Computed values

Task: estimate the HSE06+rVV10 on r2SCAN+rVV10 geometries result for one Ru atom on a substrate-free GaS single layer with an isolated S vacancy in the uppermost S plane (remark: the same calculation in r2SCAN+rVV10 missed its lab check).
Answer: depth of the deepest binding site below the free-atom energy (positive if bound) 6.69 eV and ΔE at the most stable site, relative to an adatom on the defect-free sheet -5.41 eV

Q: What does PBEsol give for perovskite CaTiO3 with 5 Zr for Ti in 8 formula units (one quasi-random cell, stress-free, space group P1, pseudocubic axes a ≤ b ≤ c) (remark: the same calculation in PBEsol on the r2SCAN+rVV10 structure missed its lab check)?
A: The high-frequency dielectric constant along a is 5.12, the ε^∞_bb is 4.98 and the optical dielectric constant along the c axis is 5.02.

Q: What does r2SCAN-D4//ωB97X-D3(BJ) give for the gas-phase dissociative electron attachment e⁻ + MoO2Cl2(AsH3) → MoOCl2(AsH3)⁻ + O (remark: not checked against measurements)?
A: The Eth (thermochemical, 0 K) is 4.12 eV.

Q: What does r2SCAN+rVV10 give for CoCp(CO)2 adsorbed on α-cristobalite SiO2(101) with 4.9 single silanols per nm² (coverage 0.61 per nm², intact)?
A: The shortest H···O hydrogen-bond distance (surface O-H donor) is 2.03 Å, the largest Co-C bond length change upon adsorption is 0.022 Å and the maximum change in C–C bond length upon adsorption is 0.011 Å.

Q: What does PBE0-D3(BJ) give for the gas-phase reaction IrO2 → IrO + O (remark: not checked against measurements; spin-orbit coupling is treated only roughly)?
A: The ΔH_rxn at 298 K is 526.8 kJ/mol and the entropy of reaction at 298 K and 1 bar is 125 J/(mol K).

Task: estimate the r2SCAN+rVV10 result for the band of the bend of SiH bonded to three C (24 modes per cell) on 4H-SiC(0001) with one Si–H bond at every outermost Si atom (1.0 nm² cell).
Answer: intensity-weighted centroid of the harmonic frequencies 770 cm⁻¹ and harmonic frequency of the deuterated isotopologue (D replacing H) 559 cm⁻¹

Q: What does r2SCAN+rVV10 give for a surface C atom (bonded to 3 C; level with the surface's top heavy atom; one of 16 alike) of bare diamond(100), with symmetric dimers (2×1)?
A: The shortest C–C bond length is 1.37 Å and the maximum C–C bond length is 1.51 Å.

Q: What does PBEsol on r2SCAN+rVV10 geometries give for a free-standing (11-20) film of 10 cation layers cut from wurtzite (P63mc) ZnO (with 2 H2O taken up on each face per 29 Å² cell) (remark: the same calculation in r2SCAN+rVV10 missed its lab check)?
A: The γ_surf (mean of both faces, relative to the crystal and free H2O at 0 K) is -0.34 J m⁻² and the reaction energy per H2O taken up by the bare film (negative if exothermic) is -1.257 eV.

Q: What does PBE0-D3(BJ)/SMD//B3LYP-D4 give for the aqueous reaction H3PO4 + H8O13Si8 (SMILES O[Si]12O[SiH]3O[SiH]4O[SiH]5O[SiH](O3)O[SiH](O[SiH](O5)O[SiH](O4)O1)O2) → H11O17PSi8 (SMILES O=P(O)(O)O[Si]1(O)O[SiH]2O[SiH]3O[SiH](O)O[SiH]4O[SiH](O3)O[SiH](O2)O[SiH](O4)O1) (undissociated molecules at 1 mol/L in pure water, no explicit solvent) (remark: checked against only a few measurements)?
A: The ΔrG(25 °C) is 20.6 kJ/mol.

Task: estimate the rev-vdW-DF2 result for an ordered monolayer of the phosphonic acid C6H7O3P (R-PO(OH)2 → RPO3* + H2, R = phenyl) on clean W(110) single-crystal surface (4.04 molecules per nm², 2 per cell).
Answer: mean count of surface attachment bonds 3 per molecule and mean molecule–substrate oxygen–tungsten bond distance 2.06 Å

Task: estimate the ωB97M-V//ωB97X-D3(BJ) result for the unimolecular dissociation pathway Y(SH)2⁻ → SH⁻ + Y(SH) in vacuum (remark: not checked against measurements).
Answer: dissociation energy at 0 K 2.80 eV

Task: estimate the ωB97M-V/SMD//B3LYP-D4 result for the aqueous cleavage of the Si-N bond of Si(NHSiH3)2F-NHSiH3 (a cluster model of silicon nitride) by H3PO4 (3 further explicit waters, etchant at 1 mol/L, associative path) (remark: this method missed its lab check).
Answer: ΔG(separated reactants → Si-N cleavage TS3) at 25 °C 10.0 kJ/mol and ΔGPC relative to isolated reactants (T = 25 °C) -29.4 kJ/mol